Simulation summary

At the BLYP level, Ba2Bi2O5 (barium bismuth oxide) (P2_1/c) shows a hole mass (harmonic mean over directions) of 1.499 m_e.